First-principles data

* L12 Fe3Ga, platinum-for-iron substitution (Pt_Fe), x_Pt = 8.33%: PBEsol+DMFT largest long-lived d-shell local moment in the paramagnetic state 1.931 μB, maximum short-time (τ = 0) d-shell moment 2.402 μB
* La4Au3Ag (space group Pm), cadmium-for-silver substitution (Cd_Ag), 1 out of 4: r²SCAN lattice constant a 5.974 Å, b-axis lattice constant 4.893 Å, lattice parameter c 7.661 Å, mean dopant-site bond length (CN = 9) 3.235 Å, ΔV/V (per-atom volumes) 0.523 %
* Ca2AsH (space group P4/nmm): LDA harmonic mean of the directional hole effective masses 0.494 m_e
* Ru2CoNiAl4 (space group I4/mmm): r²SCAN volume per atom 12 Å³/atom
* HfAgGe2 (space group P4/nmm): r²SCAN lattice constant a 3.844 Å, lattice parameter c 9.602 Å
* CaLi4AsP (space group P2/m): LMBJ (remark: doubtful) conduction-band effective mass 0.50 m_e
* K2ZrCl4Br2 (space group I4/m): MS2 (remark: doubtful: it includes the strain energy of another functional's geometry) formation energy -2.0 eV atom⁻¹
* BiTeO3I (space group P21/c), lead-for-bismuth substitution (Pb_Bi), 1 out of 4: r²SCAN+D3(BJ) theoretical maximum bandgap in the neighbourhood of the Fermi energy 2.451 eV, theoretical HOMO-LUMO gap 0.000 eV
* CdIn4Sb4Se (space group Cm): GGA-PBEsol lattice parameter c 18.65 Å, D_calc 5.638 g/cm3, average nearest-neighbour interatomic distance 2.761 Å, average distance d_avg from Cd to the 4 nearest atoms 2.767 Å
* Ti4CuSi4 (space group C2/m), neutral titanium self-interstitial (Ti_i), 27-atom supercell, elemental reference states: GGA-PBEsol E_f 2.6 eV
* TiAgCuAl (space group P4mm): EAM (force field) lowest ω_opt(Γ) (< 0 if imaginary) 106.5 cm^-1
* Mg2Zn4S3Se3 (space group Pm), neutral zinc self-interstitial (Zn_i), 24-atom supercell, elemental reference states: AM05 (remark: doubtful: it includes the strain energy of another functional's geometry) E_f 2.6 eV
* Sc8FeCu2(110) surface (space group C2/m), 4.5 Å slab: HSE (remark: doubtful: it includes the strain energy of another functional's geometry) surface energy per unit area 1.4 J m-2
* V4GaGeC2 (space group P-6m2): LDA theoretical E_gap 0.0 eV
* Rb4In2S5 (space group P-1), nitrogen-for-sulfur substitution (N_S) (site 3 of 5), x_N = 5%: r²SCAN+rVV10 theoretical maximum bandgap in the neighbourhood of the Fermi energy 1.432 eV, theoretical HOMO-LUMO gap 1.432 eV
* V3Cr2(001) surface (space group I4/mmm), 21.8 Å slab: GGA-PBEsol work function φ 4.1 eV
* Ga4PAsSb2 (space group R3m), neutral vacancy on the phosphorus sublattice (V_P), supercell of 32 atoms: GGA-PBEsol (remark: doubtful: a label or description may not fit the structure that was computed) DOS near E_F (about ±0.4 eV) 0.225 states/eV per atom
* ScGeO (space group P4/nmm), nitrogen-for-oxygen substitution (N_O), 1 out of 8: r²SCAN lattice constant a 3.721 Å, lattice parameter c 6.893 Å, mean dopant-site bond length (CN = 4) 2.044 Å, ΔV/V (per-atom volumes) 1.744 %
* BaSrPt2Ga2(11-20) surface (space group P-3m1), 8.7 Å slab: r²SCAN+SOC work function φ 3.1 eV
* BaBe2N2(101) surface (space group I4/mcm), 9.3 Å slab: PET-MAD-S 1.6 (machine-learned potential) surface energy per unit area 1.1 J m-2
* Cd2Zn3S2Te3 (space group R3m), (11-20) surface, 4.2 Å film: r²SCAN surface energy per unit area 0.2 J m-2
* WMo2O6 (space group P42/mnm), (001) surface, 12.1 Å film: GGA-PBEsol DOS near E_F (about ±0.2 eV) 0.399 states/eV per atom
* CuPtSb (space group F-43m), (110) surface, 6.4 Å film: r²SCAN+SOC work function φ 4.8 eV
* L12 TiRh3, rhenium-for-titanium substitution (Re_Ti), x_Re = 25%: GGA-PBEsol DOS near E_F (about ±0.4 eV) 0.682 states/eV per atom
* Ta2Pt2SiGe (space group Pmn21): r²SCAN DOS near E_F (about ±0.4 eV) 0.494 states/eV per atom, ΔH_mix relative to TaPtSi (Pnma) and TaPtGe (Pnma) 2.630 meV/atom
* Ag15InSn4 (space group P4/mmm), neutral indium self-interstitial (In_i), 40-atom supercell, elemental reference states: SevenNet-l3i5 (machine-learned potential) (remark: doubtful: the cell, or its vacuum, may be too small for this result) E_f 1.8 eV
* NbSi3C4 (space group Pm), neutral carbon-on-silicon antisite (C_Si) (site 1 of 6), 32-atom supercell, elemental reference states: HSE (remark: doubtful: it includes the strain energy of another functional's geometry) E_f 5.1 eV
* LaHfAu2Ga2 (space group Amm2), neutral vacancy on the gold sublattice (V_Au), 24-atom supercell, elemental reference states: PET-OMAD-S (machine-learned potential) E_f 2.4 eV
* NaBH3(110) surface (space group P-1), 11.2 Å slab: GGA-PBEsol E_vac − E_VBM 5.1 eV
* Mg4Y5Ag (space group P4/mmm), neutral vacancy on the yttrium sublattice (V_Y) (site 2 of 3), supercell of 40 atoms: mBEEF DOS near E_F (about ±0.4 eV) 0.913 states/eV per atom
* BeZn2Hg2Te5 (space group Pm): r²SCAN (remark: doubtful: two programs disagree under PBEsol) 589 nm extinction coefficient 0.525
* Fe2PtNi (space group I-4m2): PET-OMat-S (machine-learned potential) lowest ω_opt(Γ) (< 0 if imaginary) 148.6 cm^-1